Simulation summary

Compound & Space group & Theory & Result \\
\hline
Cd2PaVO6 & R3, No. 146 & r²SCAN & average net Bader charge per Cd atom 1.29 e; average net Bader charge per Pa atom 2.91 e; average net Bader charge per V atom 1.99 e; average net Bader charge per O atom -1.25 e \\
Pd5Au7 & C2/m, No. 12 & r²SCAN & average net Bader charge per Pd atom 0.07 e; average net Bader charge per Au atom -0.05 e \\
BaCo2Ga2 & Fddd & r²SCAN & average net Bader charge per Ba atom 1.25 e; average net Bader charge per Co atom -0.37 e; average net Bader charge per Ga atom -0.25 e \\
ZrAgAl & Pnma, No. 62 & r²SCAN & average net Bader charge per Zr atom 1.28 e; average net Bader charge per Ag atom -1.43 e; average net Bader charge per Al atom 0.15 e \\
CaLa2Cu2Al7 & R-3m, No. 166 & r²SCAN & average net Bader charge per Ca atom 1.37 e; average net Bader charge per La atom 1.07 e; average net Bader charge per Cu atom -1.77 e; average net Bader charge per Al atom 0.00 e \\
RbTlCu2I4 & I222, No. 23 & r²SCAN+rVV10 & average net Bader charge per Rb atom 0.82 e; average net Bader charge per Tl atom 0.61 e; average net Bader charge per Cu atom 0.30 e; average net Bader charge per I atom -0.51 e \\
HgZnSe2 & Pmn2_1, No. 31 & r²SCAN+rVV10 & average net Bader charge per Hg atom 0.44 e; average net Bader charge per Zn atom 0.84 e; average net Bader charge per Se atom -0.64 e \\
Sc2NbPd9 & P4/mmm, No. 123 & r²SCAN & average net Bader charge per Sc atom 1.66 e; average net Bader charge per Nb atom 1.52 e; average net Bader charge per Pd atom -0.54 e \\
PrSeF & P4/nmm, No. 129 & r²SCAN & average net Bader charge per Pr atom 2.09 e; average net Bader charge per Se atom -1.23 e; average net Bader charge per F atom -0.86 e \\
Ti2Ga3 & P4/m, No. 83 & r²SCAN & average net Bader charge per Ti atom 1.05 e; average net Bader charge per Ga atom -0.70 e \\
Na2Ga2Te3 & C2/m & r²SCAN+rVV10 & average net Bader charge per Na atom 0.85 e; average net Bader charge per Ga atom 0.53 e; average net Bader charge per Te atom -0.92 e \\
Co3B7O13Br & F222, No. 22 & r²SCAN+U & average net Bader charge per Co atom 1.43 e; average net Bader charge per B atom 2.43 e; average net Bader charge per O atom -1.59 e; average net Bader charge per Br atom -0.68 e \\
Y8Ru3Pt2 & Cmmm, No. 65 & r²SCAN & average net Bader charge per Y atom 1.47 e; average net Bader charge per Ru atom -2.23 e; average net Bader charge per Pt atom -2.52 e \\
Ce2Ni5Zn2 & R-3m, No. 166 & r²SCAN & average net Bader charge per Ce atom 1.24 e; average net Bader charge per Ni atom -0.43 e; average net Bader charge per Zn atom -0.17 e \\
CaScAg2 & P4/mmm & r²SCAN & average net Bader charge per Ca atom 1.33 e; average net Bader charge per Sc atom 1.54 e; average net Bader charge per Ag atom -1.43 e \\
Cu6Zn3As4S12 & P1 & r²SCAN & average net Bader charge per Cu atom 0.55 e; average net Bader charge per Zn atom 0.95 e; average net Bader charge per As atom 0.76 e; average net Bader charge per S atom -0.77 e \\